First-principles data

uncovered (111) face of aluminum, Cl atom (bonded to Hf; one of 2 alike) of intact adsorbed HfCl4, coverage 0.91 × 10¹⁴ cm⁻² by PBEsol ΔSCF on r2SCAN+rVV10 geometries (remark: its lab check passed, but had no case like this) -> Cl 2p3/2 binding energy (referenced to the Fermi level, calibrated to one measured line) 198.63 eV